Computed values

deprotonation of [NbO(H2PO4)(OH)2(H2O)2] in water to give [NbO(HPO4)(OH)2(H2O)]⁻, H2O and H⁺, ligand, in any protonation state: phosphate; ωB97M-V/C-PCM//B3LYP-D4 with no outer waters and a literature proton hydration energy (remark: the same calculation in ωB97M-V/SMD missed its lab check); acid dissociation constant (pKa) at 25 °C -2.1
reaction Sc(C2H4)Cp2* → ScCp2* + C2H4* on Al/Sc-terminated Al3Sc(111); RPBE//rev-vdW-DF2 (remark: an earlier saddle may be higher; no saddle was found on the path); proposed-path barrier height above the adsorbed initial state 0.73 eV
amorphous SiCN:H with a hydrogen content of 21 at.% (simulation cell Si46N32C26H28), reaction Si-N + H2O → Si-OH + H-N of one molecule with one Si-N bond, a single 1.79 Å bond taken as typical, Si under attack has 3 Si–N and 1 Si–C bonds, leaving N bridges 3 Si with angles of 116° and 120° to the attacked bond; PBE0-D3(BJ) on r2SCAN+rVV10 geometries (remark: the glass is a bond-switching model; this glass's gap and easiest reactions may be those of defects); calculated zone-center band gap of the bare supercell before adding the molecule 4.64 eV; calculated Γ-point electronic gap of the cell in the initial state (molecule in place, not yet reacted) 4.64 eV
amorphous In-Zn-O with In:Zn = 1:3, O atom (bonded to 2 In and 2 Zn; 2.81 Å from the defect) at an O vacancy holding two H (charge +2; as one H on metal and a hydroxyl; the missing O was bonded to 2 In and 2 Zn; nearest metals Zn at 1.8 Å, Zn at 2.3 Å, In at 2.5 Å, In at 2.6 Å and Zn at 2.8 Å); HSE06 on r2SCAN geometries (remark: such values missed their lab check; a learned potential made the glass; the sign means little, as η is near 1); oxygen-17 quadrupolar coupling C_Q -3.67 MHz
CaHgPb [P63/mmc], r2SCAN structure; PBEsol + Boltzmann transport with a constant mean free path (remark: not checked against measurements); orbital contribution to the transverse MR ratio (3-axis avg., B·λ = 100 T·nm) 3.4 %; orbital contribution to the transverse MR ratio (3-axis avg., B·λ = 1000 T·nm) 64 %; three-axis-averaged longitudinal orbital magnetoresistance at Bλ = 100 T·nm 0.98 %; three-axis-averaged longitudinal orbital magnetoresistance at Bλ = 1000 T·nm 13 %
bare Mo(110), surface Mo atom (bonded to 2 H and 10 Mo, and to Si of the adsorbate; 0.1 Å above the adsorbate-free surface's top heavy atom) beside reacted trisilylamine (split into H7NSi3 (on Mo) and 2 × H (on Mo)), coverage 0.89 per nm²; r2SCAN on r2SCAN+rVV10 geometries (remark: other products may be lower); Bader effective charge of molybdenum in the ground state 0.29 e; Bader charge of Mo with the core hole (hole charge included) -0.20 e
amorphous InGaZnO4, O atom (bonded to 2 In and 2 Zn; 2.10 Å from the defect) at interstitial H (charge -1; as a hydroxyl; nearest metals Zn at 2.3 Å, In at 2.4 Å, Zn at 2.4 Å, Zn at 2.5 Å and Zn at 2.8 Å); LAK on r2SCAN geometries (remark: such values missed their lab check; a learned potential made the glass; it may ionize in a larger cell; metals trap two of the electrons, and in HSE06 such forms are almost never as stable as charge +1; includes a lasting rearrangement of the glass); oxygen-17 quadrupolar coupling C_Q 1.14 MHz
AlN(0001), with NH2 on three in four of the top Al atoms and NH3 on the rest, reaction N-H* + Ru(C6H6)(chd) → N-Ru(chd)(C6H6·H)* (Ru(C6H6)(chd) = (benzene)(1,3-cyclohexadiene)ruthenium), 1.00 nm² cell; ωB97M-V//r2SCAN+rVV10 (remark: r2SCAN+rVV10 missed its lab check on barriers; a higher saddle may lie on the way; a lower path may exist; the polar slab has an unscreened field); activation energy from the adsorbed state 3.86 eV; ΔETS (vs. separated reactants) 3.12 eV
pristine W(110), reaction [C2H5O]* + Mo(NtBu)2(NMe2)2 → NMe2* + [C2H5O]Mo(NtBu)2(NMe2) (Mo(NtBu)2(NMe2)2 = bis(tert-butylimido)bis(dimethylamido)molybdenum) at a full inhibitor layer of ethanol (bound by EtOH → C2H5O* + ½ H2; 6.7 per nm²), less one molecule per cell,, in-plane cell area 1.48 nm², pressure of the gas 10 Pa; transition-state theory on r2SCAN+rVV10 (remark: not checked against measurements; a higher saddle may lie on the way; an inhibitor lifts off the surface, over an unknown barrier; an unconfirmed saddle; the reference layer relaxed to a lower form; the separated products may be too high; with estimated vibrations); log10 of net reaction events per site per second at 150 °C, disregarding competing reactions -33.4; log10 of net reaction events per site per second at 250 °C, disregarding competing reactions -28.3; log10 of net reaction events per site per second at 350 °C, disregarding competing reactions -24.8
amorphous SiO2 surface at a coverage of 4.1 Si-CH3 groups per nm², O atom (in a molecule with no bond to the surface; bonded to C and Si; one of 3 alike) of intact adsorbed (3-aminopropyl)triethoxysilane, at a coverage of 0.69/nm²; PBEsol ΔSCF on r2SCAN+rVV10 geometries (remark: its lab check passed, but had no case like this; one small patch, and a learned potential made the glass); O 1s core ionization energy (relative to the vacuum level of the surface with no adsorbate, calibrated using one experimental peak) 537.00 eV; O 1s CLS relative to the substrate component -0.30 eV
single Cu adatom on TiN(111), with a full layer of O in the places of the next N, and H on one O in three; transition-state theory on RPBE with r2SCAN+rVV10's prefactor (remark: the same calculation in r2SCAN+rVV10 missed its lab check on barriers; the adatom is only metastable, as it can react with the surface; an idealized termination); adatom hop rate per path along the easy diffusion direction at 25 °C 2.9e+10 s⁻¹; adatom hop rate per path along the easy diffusion direction at 100 °C 8.9e+10 s⁻¹; adatom hop rate per path along the easy diffusion direction at 250 °C 3.2e+11 s⁻¹
monoclinic HfO2(010) between W(110) electrodes with 5.6 more O per nm², O atom (bonded to 4 Hf at 2.12 to 2.39 Å; 3.5 Å from the defect's centre; 4.1 Å into the monoclinic HfO2(010) from the electrode's outer plane) at N on O's site (1.7 Å into the monoclinic HfO2(010) from the electrode's outer plane) in a stack; PBEsol ΔSCF on r2SCAN geometries (remark: atoms' shifts narrowly missed their lab check; one small model of the interface; the shift's zero is unsure by a few tenths of an eV); O 1s core-level binding-energy shift ΔEB from the mean peak position 3 to 5.5 Å from the metal in monoclinic HfO2(010) with the defect absent 0.33 eV; O 1s initial-state BE shift relative to the average for atoms between 3 and 5.5 Å from the metal in pristine monoclinic HfO2(010) 0.33 eV; O 1s ΔBE, final-state part (ref. mean line 3–5.5 Å from the metal in defect-free m-HfO2(010)) 0.00 eV
LiRuGa2 [Fm-3m, cubic], monocrystalline with (110) top facet, current flow along [1-10], zero surface specularity; r2SCAN + a Boltzmann size-effect model (remark: not checked against measurements; its bulk resistivity comes from a calculation that missed its lab check); resistivity at 295 K for a film thickness of 5 nm 30.2 μΩ-cm; resistivity at 295 K for a film thickness of 10 nm 26.5 μΩ-cm; resistivity at 295 K for a film thickness of 20 nm 24.8 μΩ-cm
the gas-phase dissociative electron attachment e⁻ + TaCl2(OH) → TaCl(OH)⁻ + Cl; PBE0-D3(BJ)//ωB97X-D3(BJ) (remark: not checked against measurements; a ground state's spin is unsure); thermochemical onset at 0 K 3.90 eV
Si–N bond cleavage in the silicon nitride cluster model Si(OH)3-NH2 by F⁻ with NH4⁺ in aqueous solution, 3 extra explicit H2O, [preassociated etchant] = 1 M, associative mechanism; r2SCAN-D4/SMD//B3LYP-D4 (remark: this method missed its lab check; the change with temperature is unreliable; ωB97M-V's Si-N barriers are far below those from measured etch rates); log10 k (Eyring, per bond, k in s⁻¹, 80 °C, 1 M preassociated etchant) 6.8
pristine Ru(0001), tetrakis(dimethylamido)hafnium adsorbed on a full inhibitor layer of trimethoxy(propyl)silane (bound by Si(nPr)(OMe)3 → SiC6H15O3* + ½ H2; 1.9 per nm²), less one molecule per cell,, in-plane cell area 1.57 nm², pressure of the gas 10 Pa; transition-state theory on rev-vdW-DF2//r2SCAN+rVV10 (remark: not checked against measurements; with estimated vibrations); base-10 logarithm of the equilibrium fractional coverage of the intact adsorbate at 250 °C, without reactions -5.0
O-vacancy complex with 2 N in place of 2 neighboring O, near the interface between amorphous HfO2 and the amorphous InGaZn4O7 beneath it, 0.2 Å deep in a-HfO2, measured from interface 1; r2SCAN (remark: one site in one model; shallow levels aren't counted; the defect moves or rebonds away from this site); stable charge state across the a-InGaZn4O7 band gap 4 e
cyclo[C(CH2CH3)(SiCl3)CHCHCHCH]* decomposition to adsorbed ethylcyclopentadienyl and SiCl3* over Si-terminated NiSi2(111); rev-vdW-DF2 (remark: not checked against measurements); energy of reaction with all species adsorbed separately -0.88 eV
H3O⁺-mediated Ta–O bond hydrolysis in TaO(OH)2–OTaO(OH)2 (Ta2O5 cluster model) in aqueous solution, hydrolysis reaction, 3 additional explicit waters, etchant concentration 1 mol/L; ωB97M-V/SMD//B3LYP-D4 (remark: this method missed its lab check; includes the metal's uptake of water; the metal may hold too few waters; forms with a further bridge, which can be much lower, were left out); relative Gibbs energy of the pre-reactive complex (25 °C, separated reactants as zero) -80.8 kJ mol⁻¹; ΔG‡ (Ta–O cleavage, 25 °C, vs. separated reactants) -3.0 kJ mol⁻¹; free energy of the product complex with respect to the isolated reactants at 25 °C -10.0 kJ mol⁻¹
the gas-phase reaction HCl + Si(NH2)3 → H + SiCl(NH2)3, second reactant: a molecular model of a K centre, which is a threefold Si with an unpaired electron; surface modeled: silicon nitride; ωB97X-D3(BJ); length of the first reactant's hydrogen–chlorine bond undergoing reaction 1.28 angstrom; Mayer bond order of the first reactant's reacting hydrogen–chlorine bond 0.99
H⁻ formation from gaseous HCS by electron-induced ion-pair dissociation, leaving CS⁺; CCSD(T)//ωB97X-D3(BJ) (remark: not checked against measurements); thermochemical onset at 0 K 12.72 eV
V_O defect in amorphous In-Ga oxide, In/Ga = 1/1, 180-atom supercell, sample 8; r2SCAN (remark: a learned potential made the glass; not checked against measurements); ⟨E⟩ over all locally relaxed O sites minus E of the most stable configuration found, charge state +2 1.85 eV; width (σ) of the energy distribution over all O sites, q = +2, each only locally relaxed 0.78 eV
Ru2Al3 [I4/mmm, tetragonal], one Cl atom captured by the Al monovacancy, lowest-energy Al site; PBEsol on rescaled r2SCAN geometries (remark: not checked against measurements); common logarithm of the vacancy content per matrix atom that puts half of the Cl in Cl–vacancy complexes at 100 °C -64.2; common logarithm of the vacancy content per matrix atom that puts half of the Cl in Cl–vacancy complexes at 400 °C -35.9; common logarithm of the vacancy content per matrix atom that puts half of the Cl in Cl–vacancy complexes at 800 °C -22.7
amorphous In-Ga-Zn-O (In:Ga:Zn = 2:1:1), H atom (of a hydroxyl; nearest O at 1.060 and 1.36 Å; its O has Zn at 1.94 Å (which has 4 O), Zn at 2.10 Å (5 O), In at 2.21 Å (5 O)) at interstitial H (charge -1; as a hydroxyl; nearest metals Zn at 2.1 Å, Zn at 2.3 Å, Ga at 2.3 Å, In at 2.7 Å and In at 3.0 Å); LAK on r2SCAN geometries (remark: such values missed their lab check, which had only other elements; a learned potential made the glass; it may ionize in a larger cell; metals trap two of the electrons, and in HSE06 such forms are almost never as stable as charge +1); ²H quadrupolar coupling constant (C_Q) 0.088 MHz; EFG tensor asymmetry 0.18